DFT results

- Rb3Np3ZrSe8 in No. 166: r2SCAN+rVV10 Np atomic magnetic moment μ(Np) 3.72 Bohr magnetons, Zr atomic magnetic moment μ(Zr) 0.08 Bohr magnetons
- Ta6MoFe5 in No. 65: r2SCAN meta-GGA Mo atomic magnetic moment μ(Mo) -0.07 Bohr magnetons
- Cs2KVF6 in No. 166: r2SCAN+U V atomic magnetic moment μ(V) 1.55 Bohr magnetons
- Rb3BiPu3S8 in No. 166: r2SCAN+rVV10 Pu atomic magnetic moment μ(Pu) 4.51 Bohr magnetons
- FePd6Cu in No. 123: r2SCAN meta-GGA Fe atomic magnetic moment μ(Fe) 3.55 Bohr magnetons
- 1T-Gd2CBr2: r2SCAN+rVV10 Gd atomic magnetic moment μ(Gd) 6.95 Bohr magnetons, C atomic magnetic moment μ(C) -0.19 Bohr magnetons
- Co2Mn3Fe(PO4)6 in No. 1: r2SCAN+U Fe atomic magnetic moment μ(Fe) -4.01 Bohr magnetons
- Cs6VCl8 in No. 225: r2SCAN+U+rVV10 V atomic magnetic moment μ(V) 2.56 Bohr magnetons
- CrP2O7 in No. 15: r2SCAN+U Cr atomic magnetic moment μ(Cr) 1.81 Bohr magnetons
- Na4LiCe3O8 in No. 166: r2SCAN+U Ce atomic magnetic moment μ(Ce) 0.33 Bohr magnetons
- Rb2IrCl6 in No. 225: r2SCAN+rVV10 Ir atomic magnetic moment μ(Ir) 0.52 Bohr magnetons, Cl atomic magnetic moment μ(Cl) 0.05 Bohr magnetons
- LiSnRuO4 in No. 74: r2SCAN meta-GGA Ru atomic magnetic moment μ(Ru) 0.17 Bohr magnetons
- KMnFe2Br8 in No. 1: r2SCAN+U+rVV10 Mn atomic magnetic moment μ(Mn) -4.46 Bohr magnetons
- Au2MnIn in No. 10: r2SCAN meta-GGA Au atomic magnetic moment μ(Au) 0.04 Bohr magnetons, Mn atomic magnetic moment μ(Mn) 4.21 Bohr magnetons
- Li2NiGe3O8 in P4332: r2SCAN+U Ni atomic magnetic moment μ(Ni) 1.69 Bohr magnetons
- Mn4FeGe3 in No. 162: r2SCAN meta-GGA Fe atomic magnetic moment μ(Fe) 2.20 Bohr magnetons, Ge atomic magnetic moment μ(Ge) -0.16 Bohr magnetons
- Cs4Np3VS8 in No. 166: r2SCAN+rVV10 Np atomic magnetic moment μ(Np) 3.45 Bohr magnetons, V atomic magnetic moment μ(V) 2.47 Bohr magnetons
- CeTiSbO6 in No. 149: r2SCAN+U Ce atomic magnetic moment μ(Ce) 0.96 Bohr magnetons
- Sc2Co3Ni in No. 166: r2SCAN meta-GGA Sc atomic magnetic moment μ(Sc) -0.33 Bohr magnetons, Co atomic magnetic moment μ(Co) 1.56 Bohr magnetons
- Rb2LiTiBr6 in C2/m: r2SCAN+U+rVV10 Ti atomic magnetic moment μ(Ti) 0.88 Bohr magnetons
- Fe4CoNi7 in P-1: r2SCAN meta-GGA Co atomic magnetic moment μ(Co) 2.00 Bohr magnetons
- Y2AuB2 in No. 65: r2SCAN meta-GGA Y atomic magnetic moment μ(Y) 0.04 Bohr magnetons
- Am4OBr6 in P63mc: r2SCAN+rVV10 O atomic magnetic moment μ(O) -0.08 Bohr magnetons
- TaFe4Ru in No. 216: r2SCAN meta-GGA Ta atomic magnetic moment μ(Ta) -0.47 Bohr magnetons, Fe atomic magnetic moment μ(Fe) 2.69 Bohr magnetons, Ru atomic magnetic moment μ(Ru) 1.36 Bohr magnetons